Simulation summary

GAM predicts that HgMgS2 (space group #122) has a hole mass (harmonic mean over directions) of 0.619 m_e. mBJ gives BiYNa2Te4 (space group #10) a hole mass (harmonic mean over directions) of 0.453 m_e. PBEsol predicts that Na2CdZrO4 (space group I-4) (remark: doubtful) has a hole mass (harmonic mean over directions) of 2.304 m_e. PBEsol gives SrCu2GeS2Se2 (space group C2) a hole mass (harmonic mean over directions) of 1.448 m_e. r²SCAN predicts that Ca2NaAsO (space group #123) has a hole mass (harmonic mean over directions) of 0.237 m_e. WC gives Be3Cd3Se2Te4 (space group P3m1) (remark: doubtful: the gap is so narrow that the bands may be inverted) a hole mass (harmonic mean over directions) of 0.187 m_e. r²SCAN gives Li4Si2SeS5 (space group #1) (remark: doubtful) a hole mass (harmonic mean over directions) of 1.918 m_e. r²SCAN predicts that Cs4RbF5 (space group #12) (remark: doubtful) has a hole mass (harmonic mean over directions) of 2.398 m_e.